DFT results

Q: What does DFT (LDA) give for hafnium titanate (HfTiO₄) (Cmmm) (remark: doubtful: it includes the strain energy of another functional's geometry)?
A: The energy relative to the P4̄m2 phase is -42.41 meV per atom.

Task: estimate the DFT-PBE result for HZO (HfZrO₄) (I4₁/a) (remark: doubtful: it includes the strain energy of another functional's geometry).
Answer: energy relative to the P4̄m2 phase 0.05 meV per atom

Task: estimate the DFT-r2SCAN result for CdZnTe2 (R3m).
Answer: energy relative to the P4̄m2 phase 8.76 meV per atom

Task: estimate the DFT-PBEsol result for M'-LuTaO4 (P2/c).
Answer: energy relative to the P4̄m2 phase -168.1 meV per atom

Task: estimate the MACE-MPA-0 (machine-learned potential) result for AlTaO4 (C2/c) (remark: doubtful).
Answer: energy relative to the P4̄m2 phase -140.7 meV per atom